First-principles data

## orthorhombic ZnCo (No. 59)
DFT-PBEsol results
lowest optical phonon frequency at Γ (imaginary shown as negative): 137.6 cm⁻¹

## hexagonal BiEuLi (No. 194), same cell size and shape as LiBaBi
LDA (VWN) results
spin polarization P close to the Fermi level: 99.41 %
largest on-site spin moment: 6.869 μ_B

## Fe3CoPtNi7 (Pmmm)
DFT-HSE06 results
net magnetic moment μ: 1.5 μ_B/atom

## orthorhombic AlAg<sub>3</sub>F<sub>8</sub> (No. 21), uniaxial strain ε = +1% along [100]
DFT-r2SCAN results
largest F–ligand distance in the first coordination shell: 2.108 Å
mean strain normal to the load axis: -0.287 %